First-principles data

one additional S atom incorporated in an amorphous W2N matrix, in one cell, at the most stable site, with nearby atoms W 2.35, W 2.37, W 2.47, W 2.49, W 2.53, N 2.62, N 2.66 Å away, without zero-point energy | r²SCAN (remark: not checked against measurements; a site's energy may be too low, if the glass itself settled; a cell of the glass isn't fully settled; a most stable site has a host atom moved to another place, and a lower one may have been missed; a learned potential made the glass) | solution energy at the most stable site (per atom, from triplet S2 gas) -1.63 eV
one additional Br atom incorporated in an amorphous TaN matrix, in one cell, at the most stable site, with nearby atoms Ta 2.67, Ta 2.70, N 2.74, Ta 2.88, Ta 2.88, N 2.94, Ta 3.02 Å away, without zero-point energy | RPBE on rescaled r2SCAN geometries (remark: not checked against measurements; a cell of the glass isn't fully settled; a most stable site has a host atom moved to another place, and a lower one may have been missed; a learned potential made the glass) | solution energy at the most stable site (per atom, from Br2 gas) 1.22 eV